Calculated properties

Pt2Ni3Pd3Ge4Si4 in I4mm was studied in PBEsol, where its density of states within about 0.4 eV of the Fermi energy equals 0.295 states/eV per atom and its mixing enthalpy with respect to Pmm2 PtNi3Ge2Si2 and Pmm2 PtPd3Ge2Si2 equals 17.02 meV per atom.
Substitutional germanium on the silicon site (Ge_Si) in Al3FeLa3Si2 in P31m, trigonal (1 in 6) was studied in LDA, where its substitution energy E_sub equals -0.29 eV.
Substitutional ruthenium on the calcium site (Ru_Ca) in cubic pyrochlore Nb2Ca2O7 (1 in 8) was studied in HSE06, where its substitution energy E_sub equals 6.54 eV.
Within HSE06, neutral hydrogen in an interstitial position (H_i) in Zn4HgCdS6 in P3m1, trigonal (36-atom cell, from the pure elements) (remark: doubtful: it includes the strain energy of another functional's geometry) is found to have a ΔE_f of 2.44 eV.
Within HSE06, substitutional phosphorus on the selenium site (P_Se) (site 2 of 3) in Zn5HgSe3Te3 in P3m1, trigonal (1 in 12) is found to have a calculated largest E_g near the Fermi energy of 1.327 eV and a calculated energy gap between occupied and unoccupied states of 0.000 eV.
the PdPt4Fe (110) surface in P4/mmm, tetragonal (7.7 Å film) was studied in PBEsol, where its calculated bandgap energy equals 0.00 eV.
Sb2TaVO8 in Cm, monoclinic was studied in r2SCAN, where its directionally averaged hole effective mass (harmonic mean) equals 3.380 m_0.
Within WC, the (0001) surface of Pt2Au in P-3m1 (7.0 Å film) (remark: doubtful) is found to have a density of states within about 0.2 eV of the Fermi energy of 1.428 states/eV per atom.
Al substituting for Sn in cotunnite-type SnCl2 in Pnma (1 in 8) was studied in rev-vdW-DF2, where its total spin moment m_s of the cell equals 1 μB and its maximum spin magnetic moment on a single atom equals 0.201 μB.
Within HSE06, a neutral nitrogen vacancy (V_N) in Sr4LiB3N6 in Im-3m, cubic (28-atom cell) is found to have a calculated largest E_g near the Fermi energy of 3.030 eV, a calculated energy gap between occupied and unoccupied states of 0.000 eV, a total spin moment m_s of the cell of 1 μB and a maximum spin magnetic moment on a single atom of 0.086 μB.
Ir6Mo2TiHf7 in C2, monoclinic was studied in r2SCAN, where its volumetric mass density equals 16.08 g/cm^3, its average nearest-neighbour interatomic distance equals 2.780 angstrom, its lattice parameter a equals 6.550 angstrom, its b lattice parameter equals 12.78 angstrom, its unit-cell edge length c equals 6.519 angstrom and its cell angle beta (conventional cell) equals 90.16 degrees.
Sb substituting for Pb in CeAgPb in P63mc (1 in 12) was studied in PBEsol, where its density of states within about 0.4 eV of the Fermi energy equals 2.544 states/eV per atom, its spin polarization near the Fermi level equals 77.21 %, its total spin moment m_s of the cell equals 12.89 μB and its maximum spin magnetic moment on a single atom equals 0.970 μB.
Within HSE06, Al3Ru in P42/mnm, tetragonal is found to have a calculated smallest valence-to-conduction band gap at the same k-point of 1.270 eV.
Al substituting for Mo in D019 MoCo3 in P63/mmc (16.7% Al) was studied in PBEsol, where its density of states within about 0.4 eV of the Fermi energy equals 1.007 states/eV per atom, its total spin moment m_s of the cell equals 0.000 μB and its maximum spin magnetic moment on a single atom equals 0.000 μB.
Within PET-MAD-S 1.6 (machine-learned potential), Sc2Ge2Te5 in Cm, monoclinic is found to have a formation energy per atom of -0.78 eV per atom.
Substitutional nitrogen on the carbon site (N_C) in TlHf2C in P63/mmc, hexagonal (1 in 8) was studied in vdW-DF-C09 (remark: doubtful: it includes the strain energy of another functional's geometry), where its substitution energy E_sub equals -2.08 eV.
Within HSE06, Ba3GeO5 in P-43m, cubic is found to have a calculated largest E_g near the Fermi energy of 3.877 eV and a calculated energy gap between occupied and unoccupied states of 3.877 eV.
Within TM, a neutral tantalum vacancy (V_Ta) in Ta2Be17 in R-3m, rhombohedral (38-atom cell, Be-rich) (remark: doubtful: it includes the strain energy of another functional's geometry) is found to have a ΔE_f of 2.19 eV.
EuCu2Ge2 in Fmmm was studied in rMS-RPBEl, where its total magnetic moment per atom equals 1.35 μ_B/atom.
A neutral silicon-on-chlorine antisite defect (Si_Cl) (site 1 of 2) in SiCl2 in Pnma, orthorhombic (24-atom cell) was studied in PBEsol, where its total spin moment m_s of the cell equals 1.003 μB and its maximum spin magnetic moment on a single atom equals 0.250 μB.
Within r²SCAN+SOC, Sc2S2Se in Immm, orthorhombic is found to have a calculated bandgap energy of 1.55 eV.
The (010) surface of Ti2RuCoSi2 in Pmn21 (12.2 Å film) was studied in r2SCAN, where its average nearest-neighbour interatomic distance equals 2.420 angstrom, its film thickness measured between the outermost atomic centers equals 12.02 angstrom and its shortest interatomic distance equals 2.301 angstrom.
the Ni2PtCo2 (110) surface in I4/mmm, tetragonal (5.5 Å film) was studied in HSE06 (remark: doubtful: the run may have ended in a false, metastable or unconverged electronic or spin state), where its WF equals 4.69 eV.
Within LDA, substitutional gallium on the aluminum site (Ga_Al) in cubic Laves phase Al2La (1 in 16) (remark: doubtful: it includes the strain energy of another functional's geometry) is found to have a substitution energy E_sub of -0.20 eV.